| Compound | Symmetry | System | Functional | Conduction-band effective mass [m0] |
|---|---|---|---|---|
| Pt3Ni3ZrHf5Ge6 | Pmm2 | - | DFT-r2SCAN | 0.61 |
| Y2ScGaN4 | R3m | - | r²SCAN+rVV10 | 0.33 |
| Mg2PBr | P-6m2 | - | GLLB-SC | 0.33 |
| TiSi3C4 | P3m1 | - | DFT-PBE | 0.44 |
| ScSbSe2Te | R3m | - | DFT (LDA) | 0.52 |
| o-silicon diphosphide | Pbam | two-dimensional (2D) nanosheet, 1-layer | DFT (LDA) | 0.26 |
| In2AlGaO6 | R3 | - | PBE+D3(BJ) | 0.22 |
| monoclinic GaTe | C2/m | sheet, 1 layer | GLLB-SC | 0.32 |
| ZnHgS2O8 | Pm | - | PBE+D3(BJ) | 0.45 |
| AlGa2InP4 | Amm2 | - | DFT (LDA) | 0.24 |
| SnZrS4 | P2/m | two-dimensional (2D) nanosheet, 1-layer | PBE+D3(BJ) | 0.36 |
| BiSbSe2Te | R3m | two-dimensional (2D) nanosheet, 1-layer | RPBE+D3 | 0.10 |